Calculated properties

When C9H9ClO3 in P2_1 is calculated with r2SCAN+rVV10 shifted to the HSE06 gap, the refractive index at long wavelengths is 1.71, the electronic permittivity is 2.93, the refractive index at 589 nm is 1.74, the birefringence at long wavelengths is 0.251, the birefringence at 589 nm is 0.281 and the Abbe number is 29.
When MnCuAl in P4/nmm is calculated with r2SCAN meta-GGA, the mean Bader charge (Mn) is -0.21 e, the mean Bader charge (Cu) is -0.74 e and the mean Bader charge (Al) is 0.96 e.
We ran r2SCAN+rVV10 on NaTl2IrCl6 in Fm-3m and found that its band centre from the valence band top (filled shells, Cl 3p) is -3.04 eV.
We ran r2SCAN + spin-orbit coupling on chalcopyrite copper gallium telluride and found that its r2SCAN gap with the coupling is 0.61 eV. As measured, it has a band gap of 1.18 eV (chalcopyrite).